Computed values

1. Mo/o-Hf0.5Zr0.5O2/Mo stack in short circuit ((001)-oriented Pca2_1 film, (110)-oriented metal), 8 cation planes thick, ordered alloy, bcc Mo strained to fit the film, abrupt single-domain model, polarization counted from cubic fluorite, with 1/2 O added for each outermost cation at its top interface, polarized away from the top interface, at the interface that the polarization points away from: r²SCAN+rVV10 (remark: not checked against measurements) areal density of contacts from the film's O to the electrode's Mo 29.0 per nm², shortest length of contacts from the film's O to the electrode's Mo 2.05 Å, mean length of contacts from the film's O to the electrode's Mo 2.19 Å, areal density of contacts from the film's Zr to the electrode's Mo 12.6 per nm², shortest length of contacts from the film's Zr to the electrode's Mo 3.00 Å, mean length of contacts from the film's Zr to the electrode's Mo 3.57 Å